Computed values

- Ge(100) 2×1 with each dimer OH-capped on one atom and H-capped on the other, the OH-capped atoms all on the same side of the row, and 0.8 Cl per nm² substituted for OH, 1.28 nm^2 surface supercell: r2SCAN+rVV10 (remark: this method missed its lab check on level shifts) highest occupied level of the slab's upper half (relative to vacuum) -5.35 eV, lowest unoccupied level of the slab's upper half (relative to vacuum) -3.98 eV
- originally bare GaN(101̄0) in which 2.0 N per nm² were replaced by 3 Br apiece, 0.99 nm^2 surface supercell: r2SCAN+rVV10 highest occupied level of the slab's upper half (relative to vacuum) -6.82 eV, lowest unoccupied level of the slab's upper half (relative to vacuum) -4.07 eV
- initially bare GaAs(110), after adsorbing 13.3 H per nm², 1.35 nm² cell: r2SCAN+rVV10 (remark: a rebuilt layer, which a real surface needn't reach; this method missed its lab check on level shifts) highest occupied level of the slab's upper half (relative to vacuum) -4.66 eV, lowest unoccupied level of the slab's upper half (relative to vacuum) -2.90 eV
- originally adsorbate-free (001) facet of anatase TiO₂ after an uptake of 7.0 HCl per nm², 1.28 nm^2 surface supercell: HSE06//r2SCAN+rVV10 (remark: a rebuilt layer, which a real surface needn't reach; the starting surface has a lower form) highest occupied level of the slab's upper half (relative to vacuum) -8.70 eV, lowest unoccupied level of the slab's upper half (relative to vacuum) -4.99 eV
- m-WO₃(001), clean before modification, with 2.8 O nm⁻² converted to 2 Br each, 1.08 nm^2 surface supercell: HSE06//r2SCAN+rVV10 highest occupied level of the slab's upper half (relative to vacuum) -7.63 eV, lowest unoccupied level of the slab's upper half (relative to vacuum) -6.29 eV
- partially Br-exchanged AlN(101̄0) (6.5 NH₂ per nm² replaced by Br), originally with one NH₂ on each top Al and one H on each top N, 0.93 nm^2 surface supercell: r2SCAN+rVV10 highest occupied level of the slab's upper half (relative to vacuum) -6.22 eV, lowest unoccupied level of the slab's upper half (relative to vacuum) -2.89 eV
- diamond(111), with one H on each top C atom, 0.88 nm² cell: r2SCAN+rVV10 highest occupied level of the slab's upper half (relative to vacuum) -3.81 eV, lowest unoccupied level of the slab's upper half (relative to vacuum) -0.70 eV